Computed values

PBE0 gives BaMg2Bi2 (P-3m1) (-1.5% biaxial strain parallel to (0001)) a calculated smallest direct gap of 1.661 eV.